Computed values

The (10-13) surface of epsilon-niobium(III) nitride was studied in r2SCAN, where its surface energy equals 1.81 J m⁻².
Within r2SCAN, Ge4Mg3Pt3 (Im-3m) is found to have a ΔH_f of -0.54 eV atom⁻¹.